r2SCAN+rVV10 run on Co2Se3S (space group C2/m) finished: interband ε2 (0.5 eV) = 41, interband ε2 (0.75 eV) = 28, interband ε2 (1 eV) = 23, interband ε2 (1.25 eV) = 24, interband ε2 (1.5 eV) = 18, interband ε2 (2 eV) = 17